At the MVS level, the cubic V$_3$Mn(110) surface [Fm$\bar{3}$m] (6.1 Å thick layer) shows a vacuum work function of 4.98 eV.
At the DFT-r2SCAN level, the neutral Rh vacancy (VRh) in hexagonal Rh$_6$In$_3$B$_2$Sn$_2$ [P$\bar{6}$2m] (simulation box of 26 atoms) shows a max. displacement of host atoms of 0.117 Å.
At the DFT-HSE06 level, Ti substituting for Hf (TiHf) in tetragonal Hf$_2$CoAl$_8$ [P4/mmm] (1 of 8 replaced) (remark: doubtful: it includes the strain energy of another functional's geometry) shows a substitutional energy of 0.14 eV.
According to DFT-PBEsol, a neutral Si-on-S antisite (SiS) in tetragonal AuCu$_2$SiS$_4$ [I$\bar{4}$2m] (simulation box of 32 atoms) has a density of states N(E) averaged over approximately E$_F$ ± 0.4 eV of 0.407 states/eV per atom.